Calculated properties

triclinic ScInTiSiO7 [P1] / LDA / mean electron mass 0.89 electron masses
ZrS2, sheet / LDA / ionization potential 6.49 eV
tetragonal SnSi3 [P-4m2], using the GeSi3 cell parameters / r2SCAN / elastic constant C33 175.3 GPa / elastic constant C44 59.93 GPa
NiSi2 [Fm-3m], +2.4% biaxial strain in the (001) plane, other dimensions held / PBE (remark: without LO-TO splitting) / top optical phonon 300 cm⁻¹
MgHgAsBr [P3m1] / LDA / energy of formation -0.48 eV per atom
rhombohedral ScInGa2O6 [R3], biaxially strained by +2.4% in the (0001) plane / SevenNet-l3i5 (machine-learned potential) / energy relative to the unstrained cell 13.72 meV/atom / mean in-plane stress, positive in tension 7.929 GPa
rhombohedral NaLiTa2O6 [R32], under uniaxial strain of +3% in the [1-100] direction / PBE / calculated smallest direct gap 2.968 eV
W2S3Se, 2D form, using the Re2S3Se cell parameters / r2SCAN (remark: doubtful) / electron affinity 3.95 eV
trigonal In2Al4As4BiP [P3m1] / GFN1-xTB (tight binding) / volume 24.8 Å³ per atom
antifluorite dirubidium sulfide, ε_biax = -3% in the (001) plane, all other strains zero / GW (G0W0 from LDA) / calculated band gap 3.64 eV
orthorhombic SrTaP2Br [Ima2] / PBEsol / density 5.620 g/cm³ / mean distance to the nearest neighbour 2.572 Å / lattice constant a 9.626 Å / lattice constant b 7.122 Å / lattice constant c 7.075 Å / mean distance from the Br site to its 4 nearest neighbours 2.980 Å
NbNi9Ga2 [P4/mmm], +1% biaxial strain in the (001) plane / PBEsol / volume 11.3 Å³ per atom